[HSE06] SiO2 on Si0.75Ge0.25(001) pseudomorphic to Si, Si dangling bond (backed by two Si and one Ge, a centre of the Pb family) with added F near the interface, Si0.75Ge0.25 side of interface 1, d = 0.9 Å (remark: one site in one model; the site was built around H, so may be tight; a lower structure may be missing; not checked against measurements): binding energy with respect to atomic F (positive = exothermic binding), q = 0 → 0 = 5.62 eV, fluorine binding energy referenced to the free atom (Fermi energy at the Si0.75Ge0.25 valence-band maximum, positive if favourable) = 5.62 eV, Eb vs. free F atom (EF = Ev + Eg/2 in Si0.75Ge0.25, > 0 if bound) = 5.62 eV, E_bind(F) (isolated-atom reference, exothermic positive, EF = E_CBM of Si0.75Ge0.25) = 5.27 eV
[r2SCAN] an O vacancy with added F near the interface of amorphous La2O3 on amorphous SiO2, 2.4 Å into the amorphous La2O3 from interface 1 (remark: one site in one model; a lower structure may be missing; not checked against measurements): Eb(F) at EF = EV of a-La2O3 (vs. free F atom, Eb > 0 means bound) = 4.62 eV, energy gain on capture of a free F atom (positive if bound), Fermi level at the centre of the a-La2O3 gap = 6.49 eV
[HSE06] near-interface Ga dangling bond (three N neighbours) with an extra F, Si3N4 on polar-face GaN, 0.6 Å deep in GaN, interface 1, Ga-face (0001) GaN/Si3N4 (remark: one site in one model; the defect moves or rebonds away from this site; the site was built around H, so may be tight; a lower structure may be missing; the passivant also bonds to other atoms; not checked against measurements): E_bind(F) (isolated-atom reference, exothermic positive, EF = E_CBM of GaN) = 5.13 eV
[r2SCAN] an O vacancy with added F near the interface of monoclinic HfO2(001) on amorphous SiO2, 0.6 Å into the amorphous SiO2 from interface 1 (remark: one site in one model; includes a wider rearrangement of the stack; its depth differs with its charge; not checked against measurements): binding energy with respect to atomic F (positive = exothermic binding), q = -1 → -1 = 5.81 eV, binding energy (positive if bound) relative to a free F atom (Fermi level at the CBM of monoclinic HfO2) = 5.65 eV
[HSE06] an O vacancy with added F near the interface of amorphous Al2O3 on amorphous SiO2, 2.6 Å into the amorphous Al2O3 from interface 1 (remark: one site in one model; not checked against measurements): binding energy with respect to atomic F (positive = exothermic binding), q = +1 → +1 = 6.61 eV, binding energy with respect to atomic F (positive = exothermic binding), q = 0 → 0 = 5.42 eV
[HSE06] V_O+F near the SiO2/relaxed Si0.25Ge0.75(001) interface, z = 0.0 Å into amorphous SiO2, with z = 0 at interface 1 (remark: one site in one model; not checked against measurements): fluorine binding energy referenced to the free atom (Fermi energy at the Si0.25Ge0.75 valence-band maximum, positive if favourable) = 4.13 eV
[HSE06] O vacancy with added F near the HfO2/GaN(0001) interface, 0.8 Å into amorphous HfO2 from interface 1 (Ga face, (0001), of GaN) (remark: one site in one model; includes a wider rearrangement of the stack; not checked against measurements): binding energy with respect to atomic F (positive = exothermic binding), q = +1 → +1 = 6.45 eV, E_bind(F) (isolated-atom reference, exothermic positive, EF = E_CBM of GaN) = 5.25 eV
[r2SCAN] an O vacancy with added F near the interface of amorphous Al2O3 on bixbyite In2O3(001), 0.0 Å into the amorphous Al2O3 from interface 2 (remark: one site in one model; a nearby site is lower; a lower state of another sort isn't counted; not checked against measurements): binding energy with respect to atomic F (positive = exothermic binding), q = +1 → +1 = 6.72 eV
[HSE06] nitrogen dangling bond with two Si neighbours and one Ga neighbour plus an added F atom, near the interface of Si3N4 grown on the polar faces of Al0.25Ga0.75N, a-Si3N4, 1.1 Å from interface 1 on metal-polar Al0.25Ga0.75N(0001) (remark: one site in one model; the site was built around H, so may be tight; a lower structure may be missing; the passivant also bonds to other atoms; not checked against measurements): fluorine binding energy referenced to the free atom (Fermi energy at the Al0.25Ga0.75N valence-band maximum, positive if favourable) = 0.55 eV
[r2SCAN] •In≡As2O dangling bond with an added F, near the Al2O3/InAs(001) interface with In termination, in InAs, 0.5 Å from the lower cation-terminated InAs(001)/Al2O3 interface (no. 2) (remark: one site in one model; the site was built around H, so may be tight; a lower structure may be missing; the passivant also bonds to other atoms; includes a wider rearrangement of the stack; not checked against measurements): binding energy with respect to atomic F (positive = exothermic binding), q = 0 → 0 = 5.01 eV
[HISS] substitutional N on an O site with added F near the amorphous HfO2/amorphous In2O3 interface, z = 5.5 Å into amorphous In2O3, with z = 0 at interface 1 (remark: one site in one model; includes a wider rearrangement of the stack; an unsure charge correction; its depth differs with its charge; not checked against measurements): binding energy with respect to atomic F (positive = exothermic binding), q = +6 → +6 = 4.09 eV, Eb(F) at EF = EV of a-In2O3 (vs. free F atom, Eb > 0 means bound) = 1.80 eV, energy gain on capture of a free F atom (positive if bound), Fermi level at the centre of the a-In2O3 gap = 3.28 eV
[HSE06] •In≡P2O dangling bond with an added F, near the Al2O3/InP(001) interface with In termination, depth 0.4 Å in InP from interface 1, upper cation-terminated InP(001)/Al2O3 interface (remark: one site in one model; includes a wider rearrangement of the stack; the site was built around H, so may be tight; a lower structure may be missing; the passivant also bonds to other atoms; not checked against measurements): fluorine binding energy referenced to the free atom (Fermi energy at the InP valence-band maximum, positive if favourable) = 3.75 eV, Eb vs. free F atom (EF = Ev + Eg/2 in InP, > 0 if bound) = 4.42 eV